Formula; Space group; Method; E_f [eV atom⁻¹]; measured
K11La13N2S23; Pm; r²SCAN; -2.1; -
Al₂O₅Ti; C2/m; r²SCAN; -3.3; Al2O5Ti (Cmcm): formation enthalpy = -629.9 kcal/mol (298 K)
C₈ScTaZr₆; Fm3̄m; r²SCAN; -0.9; -
Cs₁₀Si₄Te₃; P4̄2m; r2SCAN+rVV10; -0.7; -